{"compound": "monoclinic Y2O3", "space_group": "No. 12", "system": "substitutional Se impurity at the O site (site 5 of 5), substitution level 1/18", "method": "hybrid DFT (HSE06)", "substitution energy [eV]": 4.31}
{"compound": "BaAs2Te2Se6", "space_group": "No. 2", "system": "(110)-oriented surface, 8.6 Å thick film", "method": "hybrid DFT (HSE06)", "surface energy [J/m²]": 0.09}
{"compound": "PtNi2Si3", "space_group": "No. 160", "system": "neutral antisite Si on the Pt sublattice, 24-site supercell, all Δμ = 0 relative to the elemental phases", "method": "N12", "remark": "doubtful: it includes the strain energy of another functional's geometry", "formation energy [eV]": 0.29}
{"compound": "MnP-type PdSi", "space_group": "No. 62", "system": "substitutional Sn impurity at the Si site, substitution level 1/16", "method": "DFT (r2SCAN)", "lattice constant a [Å]": 5.643, "lattice constant b [Å]": 3.458, "lattice constant c [Å]": 6.177, "mean distance from the doped site to its 8 nearest neighbours [Å]": 2.714, "change in volume per atom [%]": 2.079}
{"compound": "Sc3CoCu2", "space_group": "No. 123", "system": "(101)-oriented surface, 9.0 Å thick film", "method": "r2SCAN+rVV10", "magnetic moment [μB per atom]": 0.03}
{"compound": "Ta4AlB10", "space_group": "No. 191", "system": "substitutional Nb impurity at the Ta site (site 1 of 2), x_Nb = 25%", "method": "WC", "density of states within about 0.4 eV of the Fermi level [states/eV per atom]": 0.261}
{"compound": "MgScZrIr", "space_group": "F-43m", "system": "(110) surface, 4.7 Å film", "method": "r2SCAN+D3(BJ)-ATM", "surface energy [J/m²]": 1.46}
{"compound": "Ga4PAsSb2", "space_group": "No. 82", "system": "substitutional N impurity at the P site, substitution level 1/4", "method": "GW (G0W0@r2SCAN)", "calculated widest gap near the Fermi level [eV]": 0.670, "calculated gap between filled and empty levels [eV]": 0.670}
{"compound": "MnAu5In", "space_group": "No. 123", "system": "substitutional Sn impurity at the In site, substitution level 1/4", "method": "WC", "density of states within about 0.4 eV of the Fermi level [states/eV per atom]": 0.439, "spin polarisation near the Fermi level [%]": -26.82, "net spin moment of the cell [μB]": 17.71, "largest spin moment on one atom [μB]": 4.018}
{"compound": "Ta2Nb", "space_group": "No. 164", "system": "(10-10)-oriented surface, 4.0 Å thick film", "method": "DFT-PBEsol", "density of states within about 0.2 eV of the Fermi level [states/eV per atom]": 1.652}
{"compound": "ZrRuCoGa", "space_group": "F-43m", "method": "PET-OMat-S (machine-learned potential)", "bulk modulus [GPa]": 179}
{"compound": "CsRbAuP", "space_group": "No. 40", "method": "MS-B86bl", "remark": "doubtful: it includes the strain energy of another functional's geometry", "formation energy [eV per atom]": -0.43}
{"compound": "TaNbN2", "space_group": "No. 156", "method": "MACE-MPA-0 (machine-learned potential)", "formation energy [eV per atom]": -1.10}
{"compound": "SrIrIn2", "space_group": "No. 63", "system": "(001)-oriented surface, 8.0 Å thick film", "method": "DFT (r2SCAN)", "surface energy [J/m²]": 0.92}
{"compound": "CuMnSnSe4", "space_group": "Imma", "system": "neutral Sn-on-Mn antisite, 28-atom cell", "method": "GAM", "density of states within about 0.4 eV of the Fermi level [states/eV per atom]": 0.310, "spin polarisation near the Fermi level [%]": 20.16, "net spin moment of the cell [μB]": 9.711, "largest spin moment on one atom [μB]": 4.085}
{"compound": "MgHg3Se4", "space_group": "P-43m", "system": "Bi substituting for Se, 1 in 16", "method": "PBEsol+D3(BJ)", "remark": "doubtful: it includes the strain energy of another functional's geometry", "substitution energy [eV]": 2.04}
{"compound": "BaH4O2Br2", "space_group": "No. 15", "system": "(001)-oriented surface, 15.2 Å thick film", "method": "hybrid DFT (HSE06)", "surface energy [J/m²]": 0.15}
{"compound": "Fe2Sb3", "space_group": "No. 167", "method": "SCAN+rVV10", "calculated band gap [eV]": 0.00}
{"compound": "ScAg3Zn2", "space_group": "No. 194", "system": "substitutional Zr impurity at the Sc site, substitution level 1/6", "method": "DFT (r2SCAN)", "lattice constant a [Å]": 4.503, "lattice constant c [Å]": 11.76, "mean distance from the doped site to its 14 nearest neighbours [Å]": 3.005, "change in volume per atom [%]": 0.106}
{"compound": "Pd6Ge2Sb", "space_group": "No. 189", "system": "(10-10)-oriented surface, 12.3 Å thick film", "method": "HSE03", "remark": "doubtful: it includes the strain energy of another functional's geometry", "surface energy [J/m²]": 1.25}
{"compound": "RbNiBr3", "space_group": "P63/mmc", "system": "(11-20) surface, 10.9 Å film", "method": "hybrid DFT (HSE06)", "remark": "not the ground state", "mean distance to the nearest neighbour [Å]": 2.729, "distance between the film's outermost nuclei [Å]": 10.84, "shortest distance between two atoms [Å]": 2.501}
{"compound": "Y5Ir3", "space_group": "No. 193", "system": "substitutional Au impurity at the Ir site, substitution level 1/12", "method": "DFT-PBEsol", "substitution energy [eV]": 0.02}
{"compound": "In3Ga2As2Sb3", "space_group": "No. 5", "system": "substitutional N impurity at the As site (next to 4 In), substitution level 1/6", "method": "vdW-DF-cx", "remark": "doubtful: it includes the strain energy of another functional's geometry", "substitution energy [eV]": 0.95}
{"compound": "Hf2ZrS4Se2", "space_group": "No. 5", "method": "rVV10", "hole mass (harmonic mean over directions) [m_e]": 0.564, "shear modulus (Hill average) [GPa]": 23.71, "Young's modulus (Hill average) [GPa]": 58.60, "Poisson's ratio (Hill average)": 0.236}
{"compound": "VMoF6", "space_group": "No. 148", "system": "(10-10)-oriented surface, 4.5 Å thick film", "method": "hybrid DFT (HSE06)", "ionization energy [eV]": 7.24}
{"compound": "Cu2InAlSSe3", "space_group": "No. 1", "system": "neutral missing S atom, supercell size: 40 atoms", "method": "r2SCAN+rVV10", "calculated widest gap near the Fermi level [eV]": 0.824, "calculated gap between filled and empty levels [eV]": 0.824}
{"compound": "Fr2PdSe2", "space_group": "No. 71", "system": "substitutional Cl impurity at the Se site, substitution level 1/14", "method": "r2SCAN+D3(BJ)-ATM", "remark": "doubtful: it includes the strain energy of another functional's geometry", "substitution energy [eV]": -0.36}
{"compound": "RbLiGeF6", "space_group": "No. 149", "method": "PBEsol+D3", "electron effective mass [electron masses]": 0.67}
{"compound": "TaMo3Se7Cl", "space_group": "Amm2", "system": "close pair", "method": "HSE06+D3(BJ)", "density of states within about 0.4 eV of the Fermi level [states/eV per atom]": 0.281}
{"compound": "RbZn2BO3Br2", "space_group": "No. 155", "system": "substitutional Ga impurity at the Zn site, substitution level 1/8", "method": "r2SCAN0", "remark": "doubtful: the result may have an error that comes from the set-up or the analysis", "largest spin moment on one atom [μB]": 0.208}
{"compound": "Mg3S2Se", "space_group": "No. 71", "system": "(010)-oriented surface, 13.2 Å thick film", "method": "hybrid DFT (HSE06)", "calculated smallest direct gap [eV]": 3.396}
{"compound": "HgCdSTe", "space_group": "No. 160", "system": "neutral missing Te atom, supercell size: 28 atoms", "method": "AM05", "calculated widest gap near the Fermi level [eV]": 0.878, "calculated gap between filled and empty levels [eV]": 0.878}